DFT results

compound; symmetry; functional; computed band gap [eV]
CdGeN2; R-3m; DFT (PBEsol); 0.00